Calculated properties

KSm2Sb3Se8 (space group Pnma) by r2SCAN+rVV10 (remark: 4f levels left out) -> energy above hull 0.0 meV/atom, density 5.85 g/cm³, formation energy with spin-orbit coupling -1.141 eV/atom
C6H8N2NiO4S (space group Cmcm) by r2SCAN+rVV10 -> electron effective mass 32.00 m_e
NaMn(AsO4)(CO3) (space group P21) by r2SCAN+U -> distance to the next valence band of its spin 0.00 eV
TbB12 (space group Fm-3m) by DFT (r2SCAN) -> plasma frequency 5.36 eV, rms Fermi velocity 10.9 ×10⁵ m/s, resistivity times mean free path 18.6 ×10⁻¹⁶ Ω m²
Cs3LiMg2Cl8 (space group P-3m1) by r2SCAN+rVV10 -> volume 30.0 Å³/atom
KFeRhS3 (space group P21/m) by DFT (r2SCAN) -> volume 20.7 Å³/atom
Li7Sr2CuN4 (space group Imm2) by r2SCAN shifted to the HSE06 gap -> computed onset above band gap 0.18 eV, onset of direct absorption at 10 per μm 2.64 eV, direct absorption at 589 nm 5.2 per μm, efficiency of an ideal solar cell 0.5 μm thick by direct absorption 26.5 %
BaGa2As2O7 (space group R32) by DFT (r2SCAN) -> electrons per atom (filled shells, As 4s) 1.3, band centre from the valence band top (filled shells, As 4s) -6.54 eV, electrons per atom (filled shells, As 4p) 1.7, band centre from the valence band top (filled shells, As 4p) -3.41 eV, electrons per atom (filled shells, O 2p) 5.0, band centre from the valence band top (filled shells, O 2p) -2.65 eV